Computed values

At the r²SCAN+rVV10 + harmonic transition-state theory on rescaled r²SCAN geometries and vibrations level, O migration by the interstitial mechanism in Re in P63/mmc (in the fastest direction, along [001]) (remark: the same calculation in r2SCAN missed its lab check on diffusivities; reaching this path from the most stable site may cost more) shows a log10 of the diffusion coefficient in m²/s at 100 °C of -22.9, a log10 of the diffusion coefficient in m²/s at 400 °C of -15.5, a log10 of the diffusion coefficient in m²/s at 800 °C of -12.1, a diffusion E_a (local Arrhenius slope, 400 °C) of 1.22 eV and a log₁₀ of the diffusivity prefactor in m²/s at 400 °C of -6.4.

At the r²SCAN molecular dynamics level, a recoiling N atom in cubic BN in F-43m, no. 216 (184-atom simulation box at 0 K, 4 bonded B neighbours, impulse along [1 0.08 0.09] at 55° to the direction towards one of them, N atom 3.6 Å forward along the recoil axis and 0.5 Å off it) (remark: not checked against measurements; from the kinematics of one head-on collision with a free atom) shows a minimum incident Xe ion energy to transfer the threshold displacement energy (any surviving defect) of 81.5 eV and a threshold electron energy for any lasting knock-on damage of 157 keV.

At the PBEsol on r²SCAN geometries level, one impact of a neutral 50 eV Ar atom on β-Si3N4(0001) functionalized with 6.0 F/nm² and 6.0 NH/nm² (perpendicular incidence, target point 0.1 Å from the highest Si, line 0.93 Å from F lying 1.1 Å above the top and 0.10 Å from Si lying 0.1 Å below the top, substrate at 0 K) (remark: not checked against measurements; one trajectory, not a mean) shows a lasting change in total energy on going from the undisturbed target and free incident particle to the relaxed target plus any departed particles at rest of 3.78 eV.

According to HSE06-D3(BJ)//r²SCAN+rVV10, the etch step *OH + *OH → *O + H2O(g) (H2O forming from OH and a neighbouring OH; once the site has reacted with 2 HF) on clean monoclinic ZrO2(001) surface (computational cell spanning 1.07 nm² in the surface plane) (remark: not checked against measurements; a better way to the gas may need less; the initial surface may have a lower form; the surface is metastable, as it has a lower form) has an overall activation energy (maximum energy rise from any state to any later state, desorption included) of 2.37 eV.

According to harmonic transition-state theory on rev-vdW-DF2, the reaction Co(iPr-dad)2* → Co(iPr-dad)* + iPr-dad* on Co/Si-terminated CoSi(100) precovered with 3.8 I per nm² (1.56 nm² cell, iPr-dad: 1,4-diisopropyl-1,4-diazabutadiene) (remark: this method missed its lab check on clean surfaces' barriers; the barrier may be too high, as the path starts above the reactants' lowest state; the search may have missed a lower arrangement of the layer; a lower path may have been missed; any barrier to entering the layer is left out; DFT didn't follow the whole path; may be too fast, as any rise to the separated fragments isn't counted) has a log10 of the reactive sticking probability at 300 °C, assuming no blocking by the layer of -1.9.

At the hybrid DFT (HSE06) level, extra O atom at an interstitial site near the amorphous HfO2/amorphous InGaZnO4 interface (d = 0.0 Å from interface 1 into the a-HfO2, bonded to 2 O (charge +2), bonded to 1 Ga, 1 Hf and 1 Zn (charge -2)) (remark: one site in one model; includes a wider rearrangement of the stack; the defect moves or rebonds away from this site; not converged with the cell's size; its depth differs with its charge; this method missed its lab check) shows a U_eff (q = -1) of -3.09 eV.

At the optB88-vdW//rev-vdW-DF2 level, the dissociation of adsorbed MoO2Cl2 into adsorbed MoOCl2 and O on Al-precovered Mo(321) (5.4 Al atoms per nm²) (1.11 nm² of surface per periodic cell) (remark: the same calculation in rev-vdW-DF2 missed its lab check on clean surfaces' barriers) shows an apparent activation energy relative to the gas-phase reactant of -4.96 eV and a difference in gas-referenced transition-state energy between the covered and clean surfaces (covered − clean) of 0.85 eV.

According to PBEsol on r²SCAN+rVV10 geometries, a freestanding GaN thin film with (0001) orientation and 6 cation layers derived from the wurtzite structure (P63mc) (adsorption of NH2⁻ at the positive polar face and H⁺ at the opposite face, each at an areal density of 4 per 35 Å², 2×2 cell) (remark: not checked against measurements; unsure, as the film's gap is nearly or fully closed in r2SCAN+rVV10; sensitive to the arrangement of H) has a vacuum level offset ΔE_vac (positive polar face minus negative polar face) of 3.44 eV.